When calcium iridium oxide (CaIrO4) in P21/c is calculated with r2SCAN meta-GGA, the site magnetic moment (max.) is 0.86 μB, the volume magnetization μ0M is 0.00 T and the E(lowest non-FM order) − E(FM) is -63 meV per magnetic atom.
When rubidium thallium sulfide (Rb2Tl8S5) in C2 is calculated with HSE06 hybrid DFT, the calculated smallest direct band-gap energy Eg,dir is 1.21 eV.